Computed values

BEEF-vdW run on K2CuNbSe4 (Fddd) (remark: doubtful: it includes the strain energy of another functional's geometry) finished: formation energy = -0.97 eV atom⁻¹
PBEsol run on Co₂MnSi (P4/mmm, tetragonal) finished: average DOS within approximately ±0.4 eV of the Fermi level = 0.426 states/eV per atom, spin polarization ratio near the Fermi energy = 52.05 %, largest single-site spin moment (m_max) = 2.911 μB; vs experimental value: Co2MnSi (Heusler, Fm-3m): ordered moment 3.57 μB (for Mn)
r²SCAN run on FeYSi (P4/nmm, tetragonal), La substitutional on Y, 1 out of 8 finished: substitution energy = 0.36 eV
GFN1-xTB (tight binding) run on NbW2MoS8 (P1) finished: average DOS within approximately ±0.4 eV of the Fermi level = 0.444 states/eV per atom
r2SCAN+D3(BJ)-ATM run on In₂Ti₆N(10-10) slab (P-3m1, trigonal), slab thickness = 15.3 Å finished: E_surf = 1.95 J/m^2
HSE06 run on Zr3Co2In3 (P31m), neutral In-on-Co antisite, 24-atom cell finished: average DOS within approximately ±0.4 eV of the Fermi level = 0.371 states/eV per atom
LAK run on Pt4InP (P4/mmm) finished: average DOS within approximately ±0.4 eV of the Fermi level = 0.305 states/eV per atom
LDA run on Zn₅MgS₅Te (P3m1, trigonal), neutral vacant S site (site 1 of 5), 48-atom simulation cell finished: calculated max. energy gap near E_F = 0.330 eV, calculated HOMO-LUMO gap = 0.330 eV
PET-OMat-S (machine-learned potential) run on Nb5W3 (P4/mmm) finished: minimum optical phonon frequency ω_min at the Γ point (imaginary modes negative) = 42.81 cm⁻¹
HSEsol run on Cr₄W₃V(110) slab (P4/mmm, tetragonal), slab thickness = 8.4 Å (remark: doubtful: it includes the strain energy of another functional's geometry) finished: E_surf = 3.95 J/m^2
r²SCAN run on In₂AsPS₆ (Imm2, orthorhombic) (remark: doubtful) finished: direction-averaged hole mass m_h (harmonic mean) = 0.801 m_0
BLYP run on Ta2W3C5 (Amm2), neutral C vacancy (site 3 of 3), 30-atom cell finished: average DOS within approximately ±0.4 eV of the Fermi level = 0.435 states/eV per atom
GW (G0W0 from r2SCAN) run on CrRbC₂O₆ (R-3, rhombohedral), neutral vacant Cr site, 40-atom simulation cell finished: calculated max. energy gap near E_F = 2.025 eV
HSE06 run on Mo₂ZrB₄(100) slab (Immm, orthorhombic), slab thickness = 7.8 Å finished: average DOS within approximately ±0.2 eV of the Fermi level = 0.344 states/eV per atom
HSE06 run on Mg8Ag6Sn, (10-11) film, about 13 Å thick (on the ordered crystal's own axes), with Zn for the outermost Ag finished: work function Φ = 3.94 eV
r²SCAN run on CoIrScB₂ (I-4m2, tetragonal), neutral vacant Sc site, 25-atom supercell, referenced to the pure elements finished: E_f = 4.41 eV
HSE06 run on LaLiO₂ (P4/nmm, tetragonal) finished: unit-cell parameter a = 3.531 Å, unit-cell parameter c = 9.267 Å, ρ = 5.112 g/cc, ⟨d_NN⟩ = 2.165 Å, mean nearest-neighbor distance d_NN(La) = 2.124 Å
PBEsol run on Rh₃Ir (Pm-3m, cubic) finished: average DOS within approximately ±0.2 eV of the Fermi level = 1.229 states/eV per atom, avg. Fermi velocity v_F = 5.208 10⁵ m/s
PBEsol run on MoP (I41md), (110) surface, 4.5 Å film finished: E_surf = 2.26 J/m^2
PBEsol run on Sn₄Cu₂Au(0001) slab (R-3m, rhombohedral), slab thickness = 8.9 Å finished: work function Φ = 4.36 eV
PBEsol run on BaCaZn (P4/nmm), (110) surface, 5.4 Å film finished: work function Φ = 2.60 eV
HSE12s run on rhombohedral LaAlO3 (R-3c), W substituting for La, 1 in 8 (remark: doubtful) finished: calculated max. energy gap near E_F = 3.504 eV; vs experimental value: undoped LaAlO3 (perovskite, R-3c): band gap 5.6 eV
HSE06 run on SnCuPt₄(010) slab (C2/m, monoclinic), slab thickness = 9.4 Å (remark: doubtful: it includes the strain energy of another functional's geometry) finished: E_surf = 1.86 J/m^2
r²SCAN run on Heusler TiCo2Al (Fm-3m), Mo substituting for Co, 1 in 16 (remark: doubtful) finished: unit-cell parameter a = 5.828 Å, average of the 8 shortest interatomic distances from the doping site = 2.563 Å, relative variation of the volume per atom = 1.477 %
PBEsol run on MnW₂Ti(100) slab (P4/nmm, tetragonal), slab thickness = 4.3 Å finished: E_surf = 3.04 J/m^2
HSE06+D3(BJ) run on Sn₂HfS₆ (C2/m, monoclinic) finished: onset of the high-absorption region (α ≥ 10/μm) = 2.850 eV, optical reflectivity at a wavelength of 589 nm = 24.63 %, optical constant n at 589 nm = 2.970, Im(ñ) at 589 nm = 0.021, optical constant n at 193 nm = 3.186, Im(ñ) at 193 nm = 1.685
PBEsol run on AlCuPt₂ (P4/mmm, tetragonal), neutral He interstitial, 32-atom supercell, referenced to the pure elements finished: E_f = 4.33 eV
HISS run on Mo₂WSe₂Te₄ (P3m1, trigonal) finished: calculated max. energy gap near E_F = 0.844 eV, calculated HOMO-LUMO gap = 0.844 eV
r²SCAN run on CuSrF₄ (I4/mcm, tetragonal), Cr substitutional on Cu, 1 out of 4 (remark: doubtful: the moment doesn't fit the electron count, so bands are partly filled on this k-mesh) finished: calculated max. energy gap near E_F = 2.629 eV, calculated HOMO-LUMO gap = 0.000 eV
PET-MAD-S 1.6 (machine-learned potential) run on Li₂KF₃(100) slab (I4/mmm, tetragonal), slab thickness = 7.5 Å finished: E_surf = 0.53 J/m^2
rev-vdW-DF2 run on AuSrSi (P-6m2, hexagonal), Li substitutional on Au, 1 out of 8 (remark: doubtful: it includes the strain energy of another functional's geometry) finished: substitution energy = 1.30 eV
DD-RSH-CAM run on SiC₂N₄ (Pn-3m, cubic), Li substitutional on C, 1 out of 16 finished: calculated HOMO-LUMO gap = 2.404 eV, total magnetic moment per cell = 3 μB, largest single-site spin moment (m_max) = 0.926 μB